Simulation summary

Formula & Theory & Remark & Work of separation [J/m²] \\
\hline
Fm-3m TaC (100) deposited on Cc BiScO$_3$ (010) & r²SCAN+rVV10 & this method failed a lab check: work of separation & 2.11 \\
P-3m1 NiTe$_2$ (0001) deposited on P6$_3$/m AcCl$_3$ (10-10) & r²SCAN+rVV10 & this method failed a lab check: work of separation & 0.162 \\
Fm-3m Ag(110) on C2/c LiTa3O8(110) & r²SCAN+rVV10 & this method failed a lab check: work of separation & 0.578 \\
R-3m MoB2(10-14) on R-3m RbHoS2(10-14) & r²SCAN+rVV10 & this method failed a lab check: work of separation & 1.04 \\